{"formula": "the aqueous cleavage of the Si-O bond of Si(CH3)(OH)2-OH (a cluster model of a low-k organosilicate) by water", "case": "3 further explicit waters, in pure water, associative path", "xc": "LC-ωPBE-D3(BJ)/SMD//B3LYP-D4", "remark": "this method missed its lab check", "Gibbs free energy of association of the separated reactants into the reactant complex at 25 °C [kJ/mol]": 15.3, "Gibbs free energy of the intermediate (adduct) relative to the separated reactants at 25 °C [kJ/mol]": 116.1, "free energy of the product complex with respect to the isolated reactants at 25 °C [kJ/mol]": 14.8}